Computed values

Task: estimate the r2SCAN+rVV10 result for the band of the Si-F stretch of F bonded to Si (one mode per cell) at the reacting site before the step F* + SiF3* → SiF4 (earlier: SiF4 dissociates at its bond to F) on bare Mo(110) (1.1 nm² cell) (remark: not checked against measurements).
Answer: integrated IR absorption intensity per cell, polarised along the surface normal 85 km/mol

Q: What does DD-PBE0 on r2SCAN geometries give for Rh interstitial in a-ZrSiO4 (total charge -1, EF halfway between the band edges, sample mean over cells with the metal at each cell's lowest-energy site) (remark: not checked against measurements; a learned potential made the glass)?
A: The incorporation energy relative to an isolated Rh atom is -0.55 eV.

Task: estimate the RPBE//r2SCAN+rVV10 result for the reaction O-H* + TaF5 → O-TaF4* + HF (first ligand exchange) on hydroxylated m-HfO2(-111) slab carrying 2.3 terminal OH and 2.3 bridging OH groups per square nanometre (1.31 nm² supercell) (remark: r2SCAN+rVV10 missed its lab check on barriers; a higher saddle may lie on the way; a lower path may exist).
Answer: forward barrier from the adsorbed state 1.10 eV, saddle-point energy relative to the reactant asymptote -0.38 eV, reverse activation barrier from an intermediate 0.71 eV and overall barrier Eb (biggest climb from any state to a downstream state, up to and including desorption) 1.31 eV

Q: What does LDA on r2SCAN+rVV10 geometries give for an MFM capacitor at V = 0 (film: Pca21 Hf0.5Zr0.5O2 (111), both electrodes: Ru (0001)) (6 cation planes thick, ordered alloy, hcp Ru strained to fit the film, single domain, polarization counted from cubic fluorite, with Ga in place of all the outermost cations and 1/2 O removed for each outermost cation at its top interface, polarized away from the top interface) (remark: not checked against measurements)?
A: The electric field across the film thickness (negative when opposing the polarisation) is -1.3 MV/cm.

Task: estimate the r2SCAN result for a S_i center in trigonal Al3Ni2 (space group #164) (most stable site, S replaces Ni and kicks it off its lattice site, S bonded to 7 Al, displaced Ni off-lattice) (remark: rough, from a coarse k-mesh).
Answer: relaxation volume ΔV_rel 11.6 Å³

Q: What does finite-field PBEsol give for those unreacted O-H bonds that were held in place (3 per cell) around the step O-SiMe3* + ZrCl4 → O-ZrCl3* + SiMe3Cl (earlier: SiMe3(NMe2) binds at O-H and loses NMe2 as HNMe2) on α-cristobalite SiO2(101) with 4.9 single silanols per nm² (1.6 nm² cell) (remark: not checked against measurements; each bond is taken as a local mode)?
A: The total infrared stretching intensity before the reaction step, polarised perpendicular to the surface is 24 km/mol.

Q: What does HISS give for Al_In defect near the interface between amorphous Al2O3 and the amorphous In3GaZn2O8 beneath it (3.1 Å from interface 1 in a-In3GaZn2O8, coordinated by 4 O) (remark: one site in one model; shallow levels aren't counted; includes a wider rearrangement of the stack)?
A: The Fermi-level-independent charge state in the band gap of amorphous In3GaZn2O8 is 0.00 e.

Task: estimate the DD-r2SCAN result for Cd_In-P_In in cubic InP (space group #216) (minimum-energy configuration at every charge state).
Answer: lowest eigenvalue of the elastic dipole tensor in charge state +1, with the Fermi level at the VBM (positive for lattice expansion) -7.4 eV, P2 (principal elastic dipole components ordered P1 ≤ P2 ≤ P3, positive = expansive), q = +1, EF = E_VBM -6.9 eV and largest eigenvalue of the defect force-dipole tensor at charge +1, with the Fermi level at the valence band edge (positive when the defect expands the lattice) -6.5 eV